With PBEsol on HSE06 geometries, we obtain for O-site Te (Te_O) in zinc oxide (charge +1, spin 1/2, about C1 symmetry, nucleus: O with 4 Zn at 1.94 to 2.00 Å, 3.37 Å from the atom with the most spin) an isotropic ¹⁷O hyperfine coupling a of -13.6 MHz, an axial ¹⁷O hyperfine coupling b (A∥ = a + 2b) of -10.2 MHz, a quadrupole coupling eQVzz/h of ¹⁷O of -0.89 MHz and a net spin on the atom (in its Voronoi cell) of 0.066 electrons.